Simulation summary

3C-SiC, substitutional Ag impurity at the Si site, 3C polytype, charge -2, spin 1/2, about C3v symmetry, nucleus: Si with 4 C at 1.82 to 1.90 Å, 4.97 Å from the atom with the most spin, mean of 3 alike by DD-PBE0 on HSE06 geometries (remark: the isotropic part lacks core polarization) -> ²⁹Si isotropic hyperfine coupling constant -3.71 MHz, anisotropic ²⁹Si hyperfine constant b (A∥ = a + 2b) -0.83 MHz